With r2SCAN, we obtain for Cs$_{2}$Cu$_{3}$CdSe$_{4}$ (space group P4$_{2}$/mcm) a magnetization M of 0.00 μ_B/atom.
With r²SCAN+U, we obtain for Pb$_{2}$FeVO$_{6}$ (space group I4mm) a magnetization M of 0.00 μ_B/atom.
Calculations on Sc$_{3}$Pt$_{4}$Al$_{4}$ (space group Immm) with PBE yield a magnetization M of 0.00 μ_B/atom.
With r2SCAN, we obtain for CaFe2O2S2 (space group C2/c) a magnetization M of 0.00 μ_B/atom.
Calculations on BiB3O6 (space group R3) with r2SCAN yield a magnetization M of 0.00 μ_B/atom.
Calculations on Cs$_{4}$Na$_{4}$Ir$_{2}$O$_{9}$ (space group C2/m) with r2SCAN yield a magnetization M of 0.00 μ_B/atom.
With r²SCAN+D4, we obtain for (C$_{4}$H$_{4}$N$_{2}$)(C$_{2}$Cl$_{2}$) (space group Pmmm) a magnetization M of 0.00 μ_B/atom.
Calculations on BaLaFe8 (space group P-3m1) with r2SCAN (remark: the magnetic order is undecided) yield a magnetization M of 0.00 μ_B/atom.
Calculations on LuIrAl (space group Pnma) with PBE yield a magnetization M of 0.00 μ_B/atom.
With r2SCAN, we obtain for VReB$_{2}$ (space group Amm2) a magnetization M of 0.00 μ_B/atom.
With PBE, we obtain for CeB$_{2}$C (space group R$\bar{3}$m) a magnetization M of 0.00 μ_B/atom.
Calculations on VCoOsBe (space group F$\bar{4}$3m) with r2SCAN yield a magnetization M of 0.00 μ_B/atom.
Calculations on LuScPt$_{2}$In (space group P4$_{2}$/mnm) with r2SCAN yield a magnetization M of 0.00 μ_B/atom.
With PBE0, we obtain for NaLa(CO$_{3}$)$_{2}$ (space group Pmc2$_{1}$) a magnetization M of 0.00 μ_B/atom.
Calculations on CsCr6O12 (space group I4/m) with r²SCAN+U yield a magnetization M of 0.68 μ_B/atom.
Calculations on ZnVF$_{4}$ (space group I4$_{1}$md) with r2SCAN yield a magnetization M of 0.00 μ_B/atom.
With r2SCAN, we obtain for Ti$_{2}$B$_{2}$C (space group R$\bar{3}$m) a magnetization M of 0.00 μ_B/atom.
Calculations on CN$_{2}$S$_{2}$Cl$_{2}$ (space group Pbcm) with r²SCAN+D4 yield a magnetization M of 0.00 μ_B/atom.
With r²SCAN+rVV10, we obtain for PdSnF$_{8}$ (space group I4/mmm) a magnetization M of 0.00 μ_B/atom.
With r²SCAN+rVV10, we obtain for Hg3MoO6 (space group P-1) a magnetization M of 0.00 μ_B/atom.
With r2SCAN, we obtain for Pb3SnTe4 (space group P4/mmm) a magnetization M of 0.00 μ_B/atom.
Calculations on MnNb$_{2}$S$_{4}$ (space group Pc) with HSE06+D3 yield a magnetization M of 0.00 μ_B/atom.
With r2SCAN, we obtain for AlV$_{2}$S$_{4}$ (space group I4$_{1}$md) a magnetization M of 0.00 μ_B/atom.
Calculations on HfFe$_{4}$Si$_{2}$ (space group Pnnm) with r2SCAN yield a magnetization M of 0.00 μ_B/atom.
With PBE, we obtain for MgV$_{2}$H$_{7}$ (space group R$\bar{3}$m) a magnetization M of 0.00 μ_B/atom.
With r2SCAN, we obtain for MgPtGe (space group F$\bar{4}$3m) a magnetization M of 0.00 μ_B/atom.
Calculations on Ta$_{2}$VS$_{6}$ (space group Cm) with r²SCAN+rVV10 yield a magnetization M of 0.00 μ_B/atom.
Calculations on Na$_{4}$FeO$_{2}$Cl$_{3}$ (space group P2/m) with r²SCAN+U yield a magnetization M of 0.00 μ_B/atom.
With r²SCAN+rVV10, we obtain for Sr2MnRuO6 (space group I4/m) (remark: the magnetic order is undecided) a magnetization M of 0.00 μ_B/atom.
Calculations on NaCu$_{4}$As$_{2}$ (space group R$\bar{3}$m) with r²SCAN+rVV10 yield a magnetization M of 0.00 μ_B/atom.
With r2SCAN, we obtain for GdAu$_{2}$ (space group Cmcm) a magnetization M of 2.46 μ_B/atom.
With r2SCAN, we obtain for NaYF$_{4}$ (space group I4$_{1}$/amd) a magnetization M of 0.00 μ_B/atom.